First-principles data

Al incorporated on the Si sublattice (Al_Si) (site 5 of 5) in PbGeSi₁₄ [P-42m, No. 111] (site fraction 1/28) was studied in PET-OMat-S (machine-learned potential), where its substitutional energy equals 0.34 eV. As incorporated on the Sb sublattice (As_Sb) in pyrargyrite (Ag₃SbS₃) [R3c, No. 161] (site fraction 1/6) was studied in r2SCAN+D3(BJ)-ATM (remark: doubtful: it includes the strain energy of another functional's geometry), where its substitutional energy equals 0.31 eV. Within PET-OMat-S (machine-learned potential), Ce substituting for Si (site 1 of 4) in GeSi2N4 [Pm] (1 in 8) is found to have a substitutional energy of 2.71 eV. Co incorporated on the Rh sublattice (Co_Rh) in Rh₂LiAs [Fm-3m, No. 225] (site fraction 1/16) was studied in PBEsol, where its substitutional energy equals 0.66 eV. Br substituting for Se (next to 3 Ge) in SnGeSe2 [Pmn21] (1 in 16) was studied in LDA (remark: doubtful), where its substitutional energy equals -0.14 eV. Substitutional Fe (Fe_Ru) in face-centered cubic Ru (site fraction 1/27) was studied in r2SCAN (remark: doubtful: it includes the strain energy of another functional's geometry), where its substitutional energy equals 0.33 eV. Within PET-OMat-S (machine-learned potential), Sc incorporated on the Hf sublattice (Sc_Hf) in HfSiO₄ [I4₁/amd, No. 141] (site fraction 1/6) is found to have a substitutional energy of 2.50 eV. Within PET-OMat-S (machine-learned potential), As incorporated on the P sublattice (As_P) (4-fold site) in Pd₂BaP₂ [Fmmm, No. 69] (site fraction 1/12) is found to have a substitutional energy of 0.12 eV. Vanadium incorporated on the W sublattice in MoWO₆ [P4cc, No. 103] (site fraction 1/4) was studied in PBEsol (remark: doubtful), where its substitutional energy equals 1.91 eV. Y incorporated on the Hf sublattice (Y_Hf) in ZrHfO₄ [P-4m2, No. 115] (site fraction 1/4) was studied in PBE (remark: doubtful: it includes the strain energy of another functional's geometry), where its substitutional energy equals 2.01 eV. In incorporated on the Ge sublattice (In_Ge) in MgGe₂Br₆ [P-3m1, No. 164] (site fraction 1/8) was studied in rVV10, where its substitutional energy equals 0.08 eV. Al incorporated on the Ge sublattice (Al_Ge) (4-fold site) in gamma-Ge₃N₄ [Fd-3m, No. 227] (site fraction 1/12) was studied in r2SCAN (remark: doubtful: it includes the strain energy of another functional's geometry), where its substitutional energy equals -1.14 eV. Within PBE+D3(BJ), Cd substituting for Al in InAlP2 [P-4m2] (1 in 8) (remark: doubtful: it includes the strain energy of another functional's geometry) is found to have a substitutional energy of 1.92 eV. Si incorporated on the P sublattice (Si_P) (4-fold site) in gamma-P₃N₅ (site fraction 1/12) was studied in r2SCAN+rVV10 (remark: doubtful: it includes the strain energy of another functional's geometry), where its substitutional energy equals 0.63 eV. Te substituting for I (next to 2 Cd) in CdHgI4 [P-4m2] (1 in 16) was studied in PET-OMat-S+D3(BJ) (machine-learned potential), where its substitutional energy equals 1.84 eV. Within r2SCAN, Sn incorporated on the In sublattice (Sn_In) (site 3 of 3) in In₅P₃As₂ [Cm, No. 8] (site fraction 1/15) (remark: doubtful) is found to have a substitutional energy of 1.34 eV. Cd incorporated on the Al sublattice (Cd_Al) (site 1 of 2) in Al₂Ga₃InN₆ [P3m1, No. 156] (site fraction 1/6) was studied in PBE (remark: doubtful: it includes the strain energy of another functional's geometry), where its substitutional energy equals 4.69 eV. Si incorporated on the As sublattice (Si_As) (site 1 of 3) in Ga₂PAs [Pm, No. 6] (site fraction 1/6) was studied in r2SCAN (remark: doubtful), where its substitutional energy equals 1.68 eV. Within PBEsol, Ta incorporated on the W sublattice (Ta_W) (next to 4 Mo and 4 W) in MoW [C2/m, No. 12] (site fraction 1/12) is found to have a substitutional energy of -0.49 eV. Ag incorporated on the Pd sublattice (Ag_Pd) (4-fold site) in Pd₂Si [P31m, No. 157] (site fraction 1/18) was studied in PET-OMat-S (machine-learned potential), where its substitutional energy equals 1.48 eV. C incorporated on the N sublattice (C_N) in TaN [P-62m, No. 189] (site fraction 1/18) was studied in MACE-MPA-0 (machine-learned potential), where its substitutional energy equals 1.65 eV. Zn incorporated on the Co sublattice (Zn_Co) (next to 6 Co, 1 Ge and 6 Si) in Co₄GeSi₃ [R3, No. 146] (site fraction 1/16) was studied in MACE-MPA-0 (machine-learned potential), where its substitutional energy equals 2.29 eV. Within MACE-MPA-0 (machine-learned potential), Sb substituting for Sn in SnSi7 [P-43m] (1 in 4) is found to have a substitutional energy of 0.15 eV. Within PW91, Zn incorporated on the Cu sublattice (Zn_Cu) (site 1 of 2) in Cu₃AsSe₄ [I-42m, No. 121] (site fraction 1/12) (remark: doubtful: it includes the strain energy of another functional's geometry) is found to have a substitutional energy of -0.92 eV.